Computed values

Task: estimate the r2SCAN result for AgTc₂Ti₃ (space group #123).
Answer: mean Bader basin volume (Ti) 10.2 Å³, mean Bader basin volume (Tc) 20.7 Å³ and mean Bader basin volume (Ag) 21.9 Å³

Q: What does r2SCAN+rVV10 give for PdGeS₃ (space group #36)?
A: The formation energy is -0.4 eV/atom.

Task: estimate the r2SCAN result for Y5RuPd4 (space group P4/mmm).
Answer: interband ε2 (3 eV) 6.3 and interband ε2 (5 eV) 8.9

Task: estimate the r2SCAN result for Y2MnPt3Al4 (space group P-4m2).
Answer: log moment slope with log volume 0.58 and hydrostatic bulk modulus 120 GPa

Task: estimate the HSE06 result for TcRb₂Br₅Cl (space group #107).
Answer: calculated band gap 2.7 eV

Q: What does r2SCAN give for Zn₂YBa (space group #123)?
A: The absorption of a small sphere in water (400 to 700 nm) is 24 μm²/μm³ and the absorption of a small sphere in water (700 to 1350 nm) is 7.7 μm²/μm³.

Q: What does HSE06 give for PtLuP (space group #187)?
A: The calculated band gap is 0.0 eV.

Task: estimate the r2SCAN result for Ga₅Ir₂Y (space group #71).
Answer: mean Bader charge (Y) 1.81 e, mean Bader charge (Ir) -1.60 e and mean Bader charge (Ga) 0.28 e